Simulation summary

When the reaction GeCl4(g) → GeCl3* + Cl* (dissociative adsorption; GeCl3 goes to the Si rest atom and Cl to the Si adatom) at an adatom and the nearest rest atom (bare Si and bare Si) on Si(111)-(2×2) with adatoms, clean (slab area 1.54 nm² per cell) is calculated with r2SCAN+rVV10, the length of the newly formed Ge–Si bond in the product is 2.39 Å and the length of the newly formed Cl–Si bond in the product is 2.06 Å. We ran HSE06 on r2SCAN geometries on an O atom (bonded to 3 Ga; 2.80 Å from the defect) at interstitial H (charge -1; as a hydroxyl; nearest metals Ga at 2.4 Å, Ga at 2.4 Å, Ga at 2.5 Å, Ga at 3.0 Å and Ga at 3.2 Å) in amorphous Ga2O3 (remark: such values missed their lab check; a learned potential made the glass; metals trap two of the electrons) and found that its ¹⁷O QCC (C_Q) is 5.78 MHz. We ran optB88-vdW//rev-vdW-DF2 on the reaction Ni(CO)* → Ni* + CO* on Ni/Si-terminated NiSi(010) (axes b < a < c) (remark: the same calculation in rev-vdW-DF2 missed its lab check; the surface itself rearranges; no saddle was found on the path) and found that its maximum energy along the proposed reaction path, relative to the adsorbed reactant is 0.49 eV. When vanadium diffusion by exchange with a vacancy in Ti2N (space group P42/mnm) (replacing titanium, with a titanium-site vacancy as its partner) is calculated with PBEsol on r2SCAN geometries, the local magnetic moment on V in the transition state is 0 μB. When Mg replacing Al (MgAl) in AlInP2 (space group P-4m2) (atoms exchanged with reservoirs of the pure elements) is calculated with r2SCAN with HSE06 band edges (remark: not checked against measurements), the formation energy for E_F in the middle of the band gap is 0.30 eV and the preferred defect charge q with the electron chemical potential at mid-gap is -1 e. We ran HSE06 hybrid DFT on Al replacing Hf neighboring W replacing Hf (AlHf–WHf) in ZrHfO4 (space group Pc) (polar orthorhombic phase, Hf and Zr in alternate (001) planes, charge -1, spin 1, about C1 symmetry, nucleus: Hf with 7 O at 2.05 to 2.26 Å, 3.54 Å from the atom with the most spin) and found that its site spin magnetisation (Voronoi-cell integration) is 0.003 electrons and its d-projected spin magnetization within the atom's PAW sphere is 0.002 electrons. We ran PBEsol ΔSCF on HSE06 geometries on an In atom (bonded to 5 O at 2.04 to 2.32 Å; 3.2 Å from the defect's centre; 0.9 Å into the amorphous InGaZnO4 from the interface) at an O vacancy with added N (charge +4; spin moment 1 μB; 3.4 Å into the amorphous InGaZnO4 from the interface) in a stack of amorphous Al2O3/amorphous InGaZnO4 heterostructure (remark: atoms' shifts narrowly missed their lab check; one small model of the interface; the mean of any spin-split line; includes a wider rearrangement of the stack; an unsure alignment; atoms move off their sites; the defect has rebonded away from its first site) and found that its ΔE_B(In 3d) relative to the same atom in the defect-free system is 0.43 eV. We ran rev-vdW-DF2 on CH3CH2I* → CH3CHI* + H* on Rh(111) precovered with 9.9 F/nm² (cell cross-section 1.01 nm^2) (remark: not checked against measurements; an adsorbed state may be short-lived) and found that its reaction energy for separately adsorbed reactants and products is 0.28 eV. When a Ga atom (with a share of the trapped electrons; neighbours O at 1.85, 1.87 and 1.89 Å; nearest metal Ga at 2.39 Å; 3.36 Å from the defect) at interstitial H (charge -1; as a hydroxyl; nearest metals Ga at 2.3 Å, Ga at 2.5 Å, Ga at 2.6 Å, Zn at 2.7 Å and Ga at 2.9 Å) in a-GaZnO (Ga:Zn = 5:1) is calculated with r2SCAN meta-GGA (remark: a learned potential made the glass; metals trap two of the electrons), the change in s-orbital occupation in the atomic sphere relative to the same atom in the defect-free structure is 0.08. When the reaction Cu* + 2 Cl* + CH3COOH(g) → Cu vacancy + CuCl(CH3COO)(g) + HCl(g) at a top Cu atom (originally bonded to 4 Cl) on (001) CuCl2 surface (1.67 nm^2 surface supercell) is calculated with r2SCAN+rVV10 (remark: this method missed its lab check on which materials etch; a lower magnetic state may exist), the overall reaction energy per removed atom is 3.51 eV. When the band of the bend of OH bonded to two Hf (the 3rd highest in wavenumber of 3 such; one mode per cell) at the reacting site before the step O-H* + HfCp2Cl2 → O-Hf(C5H5)2Cl* + HCl on hydroxylated monoclinic HfO2(-111), with 2.3 terminal OH and 2.3 bridging OH per nm² (1.3 nm² cell) is calculated with r2SCAN+rVV10 (remark: not checked against measurements; other bonds also changed, which the equation doesn't show; less sure, as it couples to atoms that were held), the out-of-plane IR intensity per cell is 37 km/mol. When B at the Σ11(113)[1-10] STGB in bcc W (areal solute density 1.0 atoms/nm²) is calculated with RPBE (remark: the same calculation in r2SCAN missed its lab check), the E_seg at the most stable site (reference: most stable site in bulk W, negative = bound) is -4.12 eV. When the aqueous conversion of [WO(C3H2O4)(OH)(H2O)2] (distorted octahedral, doublet, ligand bound by 2 carboxyl O) to [WO(C3H2O4)(OH)(H2O)] (trigonal bipyramidal, doublet, ligand bound by 2 carboxyl O) (balanced by liquid water; ligand, in any protonation state: malonate) is calculated with LC-ωPBE-D3(BJ)/SMD//B3LYP-D4 with no outer waters (remark: not checked against measurements), the ΔG⦵ at 25 °C is 16.1 kJ/mol. When Mo_Mg-doped MgZnO2 (Pmc21) at 6.25% site fraction, 1.3×10²¹ Mo/cm³ (ordered alloy, periodic array of neutral dopants, at the undoped r2SCAN lattice, site symmetry 1, no spin-orbit coupling) is calculated with LAK on r2SCAN geometries (remark: not checked against measurements), the theoretical E_g (undoped host) is 2.852 eV. When Ni at the Σ9 (114)[1-10] symmetric tilt grain boundary in fcc Cu (0.92 solute atoms per nm²) is calculated with r2SCAN meta-GGA (remark: this method missed its lab check; a lower structure may exist; the solute's site lies off the boundary plane), the E_seg at the most stable site (reference: most stable site in bulk Cu, negative = bound) is 0.01 eV. We ran optB86b-vdW on r2SCAN geometries on K migration by the vacancy mechanism in TaC (space group Fm-3m) (on Ta's site, paired with a vacancy of Ta, rich limits set by the pure elements or spontaneous vacancies, ignoring other compounds) (remark: the same calculation in r2SCAN missed its lab check; diffusion in real samples may be far faster) and found that its Ta-rich activation energy for diffusion via equilibrium vacancies is 8.55 eV and its C-rich activation energy for diffusion via equilibrium vacancies is 7.95 eV. We ran HSE06+D3(BJ)//r2SCAN+rVV10 on 4-atom Nb nanocluster on adsorbate-free beta-Si3N4(0001) (putative global minimum, unreacted with the surface) (remark: the same calculation in r2SCAN+rVV10 missed its lab check; an atom lies within the surface; rests on an intact structure that is metastable against reacting with the surface; the surface is metastable, as it has a lower form) and found that its binding energy per atom relative to isolated adatoms (positive = bound) is -0.10 eV. When Al replacing Si neighboring Sn replacing Si (AlSi–SnSi) in α-quartz SiO2 (N↑ − N↓ equivalent to 1 μB at q = 0 and 0 μB at q = -1) is calculated with HISS (remark: the pair isn't bound at some charges; such values missed their lab check), the emission FWHM at 0 K for electron capture in charge state 0 is 0.68 eV and the emission bandwidth at 0 K for hole capture by a center of charge -1 is 0.59 eV. We ran LDA on PBEsol geometries on boron atoms inserted at random interstitial positions in ScAl3 (space group Pm-3m) (5.8 for every 100 atomic sites of the perfect crystal) and found that its density of states at the Fermi level is 0.36 states/(eV atom). When the reaction O-H* + In(EtCp) → O-In* + EtCpH (first ligand exchange) on hydroxylated bixbyite In2O3(111) surface with a bridging OH density of 3.4 nm⁻² (periodic surface cell, 1.78 nm²) is calculated with RPBE//r2SCAN+rVV10 (remark: r2SCAN+rVV10 missed its lab check on barriers; a higher saddle may lie on the way), the activation barrier relative to the adsorbed state is 1.59 eV, the transition state energy with respect to the isolated reactants is 1.07 eV, the reverse barrier from the adsorbed products is 0.27 eV and the E_a,overall incl. desorption (largest energy increase from any state to a later one) is 1.59 eV. When an interstitial Au atom in organosilicate glass (SiCOH) with a single methyl group per Si (charge state +2, E_F at midgap, averaged over the lowest-energy site of each cell) is calculated with HSE06 on r2SCAN geometries (remark: not checked against measurements; the glass is a bond-switching model), the solution energy (atomic Au reference) is 3.73 eV. We ran LC-ωPBE-D3(BJ)/SMD//B3LYP-D4 with no outer waters on the aqueous conversion of [Cu(H2PO4)2(H2O)]⁻ (trigonal planar, singlet, ligand bound by 2 phosphoryl O, protonated at phosphoryl O ×4) to [Cu(H2PO4)2]⁻ (linear, singlet, ligand bound by 2 phosphoryl O, protonated at phosphoryl O ×4) (balanced by liquid water; ligand, in any protonation state: phosphate) (remark: not checked against measurements) and found that its ΔG⦵ at 25 °C is 2.8 kJ/mol. When an O atom (bonded to 1 In, 1 Ga and 2 Zn; 2.90 Å from the defect) at an O vacancy holding one H (charge +1; as H on metal; the missing O was bonded to 1 Ga and 3 Zn; nearest metals Ga at 1.7 Å, Zn at 2.0 Å, Zn at 2.1 Å, Zn at 2.6 Å and Zn at 3.4 Å) in amorphous In-Ga-Zn-O (In:Ga:Zn = 1:3:6) is calculated with HSE06 on r2SCAN geometries (remark: such values missed their lab check; a learned potential made the glass), the ¹⁷O QCC (C_Q) is -3.07 MHz. We ran r2SCAN meta-GGA on an O atom (bonded to 1 In and 2 Ga; 3.88 Å from the defect) at an O vacancy (charge +2; the missing O was bonded to 3 Ga; nearest metals Ga at 1.8 Å, Ga at 2.0 Å, Ga at 2.3 Å, Ga at 2.5 Å and Ga at 3.2 Å) in a-InGaO (In:Ga = 1:5) (remark: such values missed their lab check; a learned potential made the glass; includes a lasting rearrangement of the glass) and found that its ¹⁷O QCC (C_Q) is 4.32 MHz and its EFG tensor asymmetry is 0.15. When the reaction Al(N(CH3)2)(hfac)* → Al(hfac)* + N(CH3)2* on Al/Cu-terminated θ-CuAl2(101) (hfac: hexafluoroacetylacetonate) is calculated with harmonic transition-state theory on RPBE//rev-vdW-DF2, the lg(k_fwd/s⁻¹) at 200 °C is 3.6, the lg(k_fwd/s⁻¹) at 300 °C is 5.3, the lg(k_fwd/s⁻¹) at 400 °C is 6.6 and the 300 °C reverse rate constant per site at unit coverages, log10(k/s⁻¹) is 9.7. We ran r2SCAN+rVV10 on the band of the umbrella of CH3 bonded to Si (one mode per cell) at the reacting site after the step SiH3CH3(g) → SiH2CH3* + H* (at the two atoms of one dimer (bare Ge and bare Ge)) on bare Ge(001) slab with the (2×1) reconstruction (supercell cross-section 2.6 nm²) (remark: the product may have lower forms) and found that its harmonic frequency ω is 1262 cm-1 and its harmonic wavenumber with deuterium substituted for hydrogen is 990 cm-1. We ran RPBE on r2SCAN geometries on Pd migration by the vacancy mechanism in RhAl (space group Pm-3m) (on Al's site, paired with a vacancy of Al) (remark: the same calculation in r2SCAN missed its lab check; may not be converged with the cell's size; an upper bound) and found that its activation energy of diffusion at a fixed vacancy concentration is 2.97 eV. We ran r2SCAN+rVV10//rev-vdW-DF2 on CH2CH2I(ads) on CO-precovered Mo(110) with a CO areal density of 10.7 × 10^14 cm⁻² (cell cross-section 1.12 nm^2) (remark: the same calculation in rev-vdW-DF2 missed its lab check on clean surfaces; an adsorbed state may be short-lived) and found that its coverage-induced change in adsorption energy from the clean surface (positive if weaker) is 1.08 eV. We ran HSE06 hybrid DFT on Gd,Si-codoped m-Hf0.5Zr0.5O2 (P21/c), 12.5% Gd and 6.25% Si per cation site, compensating V_O on 3.12% of O sites (stress-free, Hf13Zr13Gd4Si2O62 SQS supercell, one configuration) (remark: not checked against measurements; 4f levels left out) and found that its theoretical energy gap (counting any defect levels) is 5.23 eV. We ran r2SCAN with HSE06 band edges on Ba replacing Li (BaLi) in trigonal NbLiO3 (atoms exchanged with reservoirs of the pure elements) (remark: not converged with the cell's size; not checked against measurements) and found that its formation energy for E_F in the middle of the band gap is -0.27 eV and its preferred defect charge q with the electron chemical potential at mid-gap is 1 e. When Ga migration by the vacancy mechanism in TiTaN2 (space group I41/amd) (an ordered alloy, on N's site, paired with a vacancy of N) is calculated with PBEsol on r2SCAN geometries (remark: the same calculation in r2SCAN missed its lab check; diffusion in real samples may be far faster), the E_a for diffusion, equilibrium c_v, vs. N2 is 4.69 eV. When the reaction Si2Cl6* → SiCl2SiCl3* + Cl* on Si-terminated CoSi2(111) precovered with 1.8 PF3 per nm² (1.12 nm² cell) is calculated with harmonic transition-state theory on optB88-vdW//rev-vdW-DF2 (remark: the same calculation in rev-vdW-DF2 missed its lab check on clean surfaces' barriers; may be too fast, as any rise to the separated fragments isn't counted), the lg(k_fwd/s⁻¹) at 200 °C is 0.2, the lg(k_fwd/s⁻¹) at 300 °C is 2.3, the lg(k_fwd/s⁻¹) at 400 °C is 3.9 and the log10 of the probability of reaction per impinging gas molecule at 300 °C, provided the layer does not block it is -7.7.